With rev-vdW-DF2, we obtain for solid Na4(C8H6F6NO)4 (C8H6F6NO has SMILES C=CCN=C(C=C([O-])C(F)(F)F)C(F)(F)F) (molecular solid with P21/c symmetry, 4-formula-unit primitive cell, idealized ordered version of a disordered crystal) a mean Na-F bond length of 2.582 Å, a mean Na-N bond length of 2.425 Å, a mean Na-O bond length of 2.372 Å, an average distance between bridged Na atoms of 3.419 Å, a closest approach of fluorine and hydrogen atoms in different molecules of 2.35 Å and a closest approach of carbon and hydrogen atoms in different molecules of 2.67 Å.